Calculated properties

Formula & Case & Method & Remark & Initial-state contribution to the Zn 1s binding energy shift from the average over Zn atoms in the defect-free film [eV] & ΔE$_B$(Zn 1s, initial state) with respect to the same site in the defect-free cell [eV] \\
\hline
non-crystalline InGaZnO$_4$ formed by cooling at 270 kelvin per picosecond & Zn atom (neighbours O at 1.88, 1.88 and 2.00 Å; nearest metal Ga at 3.11 Å; 2.64 Å from the defect) at interstitial H (charge +1; as a hydroxyl; nearest metals Zn at 2.6 Å, In at 2.6 Å, In at 2.7 Å, Ga at 3.4 Å and Ga at 3.4 Å) & r2SCAN meta-GGA & not checked against measurements; a learned potential made the glass; without the cell's charged background, about 0.2 eV higher per unit of positive charge; with the core hole its sign may differ & 0.51 & 0.85 \\